Simulation summary

compound  symmetry  system  functional  remark  result
orthorhombic Ra2ZnBi2  Ibam, #72  -  DFT (r2SCAN)  -  calculated Eg^dir 0.737 eV
orthorhombic TiRh6Al5  Cmmm, #65  neutral rhodium vacancy defect (Vac_{Rh}) (next to 7 Al and 1 Ti), cell size N_atoms = 36  hybrid DFT (HSE06)  -  electronic density of states near the Fermi level (within about 0.4 eV) 0.234 states/eV per atom
monoclinic V5Al2(100)  C2/m, #12  9.1 Å slab  OFR2  doubtful: it includes the strain energy of another functional's geometry  surface energy 2.5 J/m²
LaIrGe  P63/mmc  (11-20) surface, 8.5 Å film  DFT (r2SCAN)  -  surface energy 1.2 J/m²
Ba2Sr3Pd  Immm  (100) surface, 11.0 Å film  r2SCAN+SOC  -  electronic density of states near the Fermi level (within about 0.2 eV) 1.089 states/eV per atom
tetragonal Lu2Ni2In  P4/mbm, #127  -  r2SCAN+SOC  -  electronic density of states near the Fermi level (within about 0.4 eV) 0.645 states/eV per atom
tetragonal TaW3GeSi7  P4mm, #99  tungsten-site niobium (Nb_{W}) (next to 10 Si), x_Nb = 8.33%  rev-vdW-DF2  -  electronic density of states near the Fermi level (within about 0.4 eV) 0.232 states/eV per atom
FeCu2Pt2Pd4  Imm2  -  DFT (r2SCAN)  -  total magnetic moment per atom 0.5 μB/atom
hexagonal Pt2B  P6_3/mmc, #194  boron-site bromine (Br_{B}), substitution level 1/8  DFT (r2SCAN)  -  energy of substitution 4.3 eV
rhombohedral PtB (platinum monoboride)  R-3m, #166  boron-site gallium (Ga_{B}), substitution level 1/14  optB88-vdW  -  electronic density of states near the Fermi level (within about 0.4 eV) 0.293 states/eV per atom
tetragonal Nb6WRh(100)  I4/mmm, #139  6.8 Å slab  hybrid DFT (HSE06)  -  workfunction 4.5 eV
orthorhombic In3GaAs4  Amm2, #38  -  DFT (LDA)  -  heat of formation -0.1 eV atom⁻¹
rhombohedral Cr2Ti2WC5  R-3m, #166  tungsten-site bismuth (Bi_{W}), substitution level 1/4  DFT (r2SCAN)  -  energy of substitution 7.9 eV
Cs3RbTe2Cl8Br4  P-4m2  -  DFT (PBEsol)  -  V/N 33 Å³/atom
tetragonal CaPt3P  I4mm, #107  -  DFT (PBEsol)  -  bulk modulus B 166 GPa
V7Pt  Im-3m  -  BEEF-vdW  -  electronic density of states near the Fermi level (within about 0.4 eV) 1.199 states/eV per atom